- IrSn2 in Fm-3m, no. 225, Mn_Sn, 1 in 16: DFT-r2SCAN a 6.342 angstrom, ⟨d⟩ from the doped site to its 4 NNs 2.751 angstrom, per-atom volume change ΔV/V_0 -0.903 %